Computed values

MoRh2Al5 (space group Cm) by r2SCAN → theoretical electronic band gap 0.00 eV
SbAlO3 (space group R3m) by PBEsol → theoretical electronic band gap 2.90 eV
NaMgSb (space group P4/nmm), +1% [110] uniaxial strain by HSE06@PBE → theoretical electronic band gap 1.58 eV
PtN2 (space group Pa-3), ε_biax = +1.6% in the (001) plane, all other strains zero by r2SCAN+D3(BJ)+SOC → theoretical electronic band gap 1.41 eV